Computed values

compound & symmetry & system & functional & remark & result \\
\hline
palladium selenide Pd$_5$Se & C2/m, #12 & (100) face, 15.4 Å film & OFR2 & - & mean density of states in a window of roughly ±0.2 eV centred on E$_F$ 0.967 states/eV per atom \\
Cd$_2$Zn$_4$SSe$_5$ & Cm, #8 & zinc-site mercury (Hg$_{\mathrm{Zn}}$) (site 4 of 4), 1 in 12 & r²SCAN+SOC & - & energy of substitution 1.24 eV \\
Si$_5$C & P2/m, #10 & carbon-site boron (B$_{\mathrm{C}}$), 1 in 4 & r2SCAN meta-GGA & - & a-axis length 6.309 Å; b-axis length 3.552 Å; cell length c 8.926 Å; mean distance between the dopant and the closest atom 1.676 Å; change in average atomic volume 0.956 % \\
FeIr3 & P4/mmm & - & PBEsol+DMFT & - & max. long-lived d moment (PM state) 0.890 μB; largest unscreened (instantaneous) d-shell local moment 2.060 μB \\
Na4NiTeO6 & P-1 & neutral Na vacancy (site 5 of 5), 48-atom cell & DFT (PBEsol) & - & computed energy of the lowest unoccupied state relative to the highest occupied state 0.061 eV \\
InGa7As2Sb6 & P1 & neutral Ga vacancy (site 6 of 7), 32-atom cell & HSE06 hybrid DFT & - & computed width of the largest electronic gap close to E$_F$ 0.528 eV; computed energy of the lowest unoccupied state relative to the highest occupied state 0.000 eV \\
Zr2Ta3Ge4 & P21/c & (100) surface, 13.0 Å film & MS-PBEl & - & computed band gap 0.00 eV \\
Mg4Pt2PdAu & R-3m & (10-10) surface, 3.9 Å film & r2SCAN meta-GGA & - & specific surface energy 1.34 J m-2 \\
AgAu$_3$Hg$_4$Se$_2$S$_2$ & P1, #1 & - & DFT (PBEsol) & - & enthalpy of formation -0.07 eV/atom \\
potassium sodium mercury bromide KNaHg$_2$Br$_6$ & R-3, #148 & neutral bromine vacancy (V$_{\mathrm{Br}}$), 40-atom cell & PBEsol+SOC & - & total spin magnetic moment of the cell 0.998 μB; maximum spin magnetic moment on a single atom 0.327 μB; maximum on-site orbital magnetic moment (absolute value) 0.008 μB \\
cobalt gallium germanide Co$_2$GaGe & Fm-3m, #225 & - & BEEF-vdW & - & mean density of states in a window of roughly ±0.4 eV centred on E$_F$ 0.486 states/eV per atom; spin polarization around the Fermi energy 11.15 %; maximum spin magnetic moment on a single atom 0.639 μB \\
Na-Mn-Bi compound NaMnBi & P4/nmm, #129 & bismuth-site germanium (Ge$_{\mathrm{Bi}}$), 1 in 8 & r2SCAN meta-GGA & - & energy of substitution 0.82 eV \\
InAsS & P21/m & Cd substituting for In, 1 in 8 & vdW-DF-cx & doubtful: it includes the strain energy of another functional's geometry & energy of substitution 0.28 eV \\
In2Ga2SSe3 & Pm & - & r²SCAN+D4 & - & computed width of the largest electronic gap close to E$_F$ 1.125 eV; computed energy of the lowest unoccupied state relative to the highest occupied state 1.125 eV \\
Ta2Ru & P4/mmm & (101) surface, 12.1 Å film & r²SCAN+SOC & - & mean density of states in a window of roughly ±0.2 eV centred on E$_F$ 0.845 states/eV per atom \\
In$_2$SSe$_2$ & C2/m, #12 & 2D form, 1 layer & HISS & - & EA 4.31 eV \\